DFT results

At the DFT (LDA) level, BaSrZnP₂ (space group Cmc2₁) shows a harmonic mean of the directional hole effective masses of 0.300 mₑ.
At the DFT-r2SCAN level, Cs2Pt2NiSe4 (space group Fmmm) shows a harmonic mean of the directional hole effective masses of 1.249 mₑ.
According to HLE17, Mg₆S₅Te (space group C222) (remark: doubtful) has a harmonic mean of the directional hole effective masses of 1.352 mₑ.
At the DFT (LDA) level, CdGaNO (space group Pca2₁) shows a harmonic mean of the directional hole effective masses of 0.976 mₑ.